DFT results

We ran r2SCAN on La2AgSi in P21/m and found that its density of states N(E) averaged over approximately E_F ± 0.2 eV is 0.986 states/eV per atom.
When the point defect V(In)^× in Li2In2STe3 in C2 (32-atom supercell) is calculated with GW (G₀W₀@r²SCAN), the calculated largest eigenvalue gap in the neighborhood of the Fermi level is 1.205 eV and the calculated gap between the highest occupied and lowest unoccupied levels is 1.205 eV.